Calculated properties

Compound  Space group  Case  Theory  Median ħω of optical transitions [eV]
AsMg2N3  Cmc21  +2.25% shear strain between [100] and [001]  HSE06+BSE  7.799